Simulation summary

tetragonal ordered Ba$_{0.5}$Sr$_{0.5}$In (space group P4/mmm, No. 123)
functional: hybrid DFT (HSE06)
calculated band gap: 0.00 eV

tetragonal YTi$_{2}$TaO$_{8}$ (space group I$\bar{4}$m2, No. 119)
functional: DFT (r2SCAN)
calculated band gap: 3.22 eV

monoclinic Pb$_{7}$Sn$_{3}$ (space group C2/m, No. 12), biaxially strained by +2% in the (001) plane, cell otherwise fixed
functional: DFT (PBEsol)
lowest optical phonon frequency at Γ (imaginary shown as negative): 22.63 cm^-1

LiCdBiF6 (space group P3)
functional: DFT (PBEsol)
elastic modulus C$_{13}$: 64.33 GPa
elastic modulus C$_{33}$: 136.8 GPa
elastic modulus C$_{44}$: 41.32 GPa
Poisson's ratio (Hill): 0.325
polycrystalline longitudinal sound velocity: 4.200 km/s
speed of sound (shear waves, polycrystal): 2.136 km/s